r²SCAN predicts that IrAlO4 (I41md) (+2% uniaxial strain along [110]) has a lattice parameter along the a axis of 6.294 Å, a c lattice constant of 5.965 Å, a mass per unit volume of 7.965 g/cc, an avg. NN distance r$_{NN}$ of 1.893 Å, a smallest first-neighbour distance of iridium of 1.925 Å and a maximum distance from Ir to its first-shell neighbors of 1.981 Å.
r²SCAN gives Ca$_{2}$RuAsO$_{6}$ (#12) a mean density of states in a window of roughly ±0.2 eV centred on E$_{F}$ of 0.069 states/eV per atom, a spin polarisation near the Fermi level of -97.94 % and a largest single-site spin moment (m$_{max}$) of 0.793 μ_B.